Computed values

formula  system  functional  remark  lower limit of log10 of the uptake-rate ratio Cu(111)/SiO2 at 150 °C  lower limit of log10 of the uptake-rate ratio Cu(111)/SiO2 at 250 °C  lower limit of log10 of the uptake-rate ratio Cu(111)/SiO2 at 350 °C  log10(uptake rate on Cu(111) / uptake rate on SiO2) at 150 °C, upper limit  log10(uptake rate on Cu(111) / uptake rate on SiO2) at 250 °C, upper limit  log10(uptake rate on Cu(111) / uptake rate on SiO2) at 350 °C, upper limit
clean Cu(111) vs. amorphous SiO2 with 4.1 OH/nm²  initial uptake of isopropoxodimethylaluminium after the inhibitor acetylacetone (enol) (100 Pa; a full layer wherever it stays), precursor at 10 Pa  transition-state theory on r2SCAN+rVV10 (no better than guessing on published processes)  this method missed its lab check on sticking probabilities; first steps on ideal surfaces, not a film's selectivity; one patch of a glass that a learned potential made; the limits are for a further step that takes 1 s or no time; the reference surface relaxed to a lower form; the slab has a lower form; this approach missed its lab check on selectivity; uptake on Cu(111) is rough; uptake on SiO2 may be too high  -4.6  -5.1  -7.0  0.0  0.0  0.0